Calculated properties

trigonal AlGeO$_{3}$(10$\bar{1}$0) surface in #162, 12.6 Å slab by r²SCAN -> theoretical E$_{gap}$ 3.8 eV
tetragonal CaLa$_{2}$Pt$_{2}$ in #127 by HSE -> near-Fermi-level density of states (DOS, window half-width ≈ 0.2 eV) 0.692 states/eV per atom
rhombohedral Pb$_{2}$Cd$_{2}$SnSe$_{5}$ in #166 by GGA-PBEsol (remark: without LO-TO splitting) -> highest-frequency Γ mode without LO–TO splitting 154 1/cm
monoclinic NbW$_{3}$Ni$_{4}$Ge$_{4}$ in #6 by HSE -> V/N 14 A^3/atom
trigonal GST-427 by r²SCAN+rVV10 -> cell parameter a 4.230 angstrom, unit-cell edge length c 72.60 angstrom [observed: a = 4.207, c = 72.79 Å (trigonal)]
cubic NbMnRuIr in #216 by r²SCAN -> near-Fermi-level density of states (DOS, window half-width ≈ 0.2 eV) 0.186 states/eV per atom, average Fermi velocity 4.694 10⁵ m/s, spin polarization P close to the Fermi level -4.66 %, G$_{VRH}$ 105.8 GPa, Young's modulus (Voigt–Reuss–Hill average) 276.4 GPa, elastic stiffness constant C$_{11}$ 341.5 GPa
fergusonite gadolinium niobate(110) surface, 9.6 Å slab by r²SCAN -> electron affinity 1.6 eV
tetragonal BaIrRhB$_{2}$(100) surface in #119, 5.8 Å slab by r²SCAN -> electron work function 3.8 eV
tetragonal W$_{2}$CoPt(100) surface in #139, 5.6 Å slab by EV93 (remark: doubtful) -> near-Fermi-level density of states (DOS, window half-width ≈ 0.2 eV) 1.111 states/eV per atom
Rh2O3(II)-type gallium oxide(010) surface, 5.0 Å slab by HSE -> ionisation energy 7.5 eV
tetragonal ordered YTe$_{0.5}$Se$_{0.5}$(110) surface in #99, 5.8 Å slab by GGA-PBEsol -> average nearest-neighbor distance 2.915 angstrom, vertical distance between the film's topmost and bottommost nuclei 3.920 angstrom, minimum nearest-neighbour distance 2.814 angstrom
monoclinic tungsten diphosphide in #12, iridium substituting for tungsten, 1/12 substitution by r²SCAN -> energy of substitution 0.7 eV
cubic indium nitride, sodium substituting for indium, 1/16 substitution by r²SCAN -> cell parameter a 5.015 angstrom, average nearest-neighbor distance at the 4-coordinate dopant site 2.356 angstrom, ΔV$_{atom}$/V$_{atom}$ 0.938 %
trigonal ordered In$_{0.5}$Al$_{1.5}$NAs(11$\bar{2}$0) surface in #156, 7.3 Å slab by r²SCAN -> theoretical E$_{gap}$ 0.9 eV
rhombohedral FePt$_{2}$Ni$_{2}$(11$\bar{2}$0) surface in #160, 6.6 Å slab by r²SCAN -> near-Fermi-level density of states (DOS, window half-width ≈ 0.2 eV) 0.686 states/eV per atom, spin polarization P close to the Fermi level -53.53 %, largest local spin magnetic moment μ$_{spin}$ 3.317 Bohr magnetons
CoIr5Cu2Al6 in Pm by r²SCAN -> magnetization M 0.2 μB/atom
monoclinic ordered Mg$_{0.4}$Cd$_{0.2}$Zn$_{0.4}$O in #5, neutral vacancy on the zinc sublattice, 30-atom supercell, referenced to the pure elements by r²SCAN+D3(BJ)-ATM -> formation energy 6.8 eV
hexagonal CaCdPH in #186, lutetium substituting for calcium, 1/8 substitution by GGA-PBEsol (remark: doubtful) -> energy of substitution 0.8 eV
TiCr2 in Fd-3m, Ta substituting for Ti, 1 in 8 by HSE -> near-Fermi-level density of states (DOS, window half-width ≈ 0.4 eV) 0.377 states/eV per atom
monoclinic AgCuO$_{2}$ in #14 by HISS -> theoretical smallest direct gap 1.820 eV
rhombohedral Ru$_{2}$IrCo$_{4}$(11$\bar{2}$0) surface in #160, 3.9 Å slab by GGA-PBEsol -> theoretical E$_{gap}$ 0.0 eV
Mn2CoO6 in P-31m, sheet, 2 layers by r²SCAN+D3(BJ) -> cleavage energy 0.3 J m⁻²
Mg4Pt2InAl in P-6m2, (11-20) surface, 4.5 Å film by r²SCAN -> near-Fermi-level density of states (DOS, window half-width ≈ 0.2 eV) 0.603 states/eV per atom
Cu2SnS2Se in Cmc21, (110) surface, 11.6 Å film by HLE17 -> electron affinity 6.0 eV